Calculated properties

Task: estimate the GGA-PBEsol result for TiAu2 (Cmcm, no. 63) (remark: doubtful).
Answer: lattice constant b 12.14 Å

Q: What does PET-OMat-S (machine-learned potential) give for Sr2SbBr (R-3m, no. 166)?
A: The formation energy is -1.5 eV per atom.